Computed values

harmonic transition-state theory on r2SCAN+rVV10//rev-vdW-DF2 predicts that the reaction SiH4* → SiH3* + H* on Si-terminated IrSi(011) (axes b < a < c) precovered with 2.5 CH2CHCH2 per nm² (1.57 nm² cell) (remark: the same calculation in rev-vdW-DF2 missed its lab check on clean surfaces' barriers; any barrier to entering the layer is left out) has a log10 of the reactive sticking probability at 300 °C, assuming no blocking by the layer of -1.0.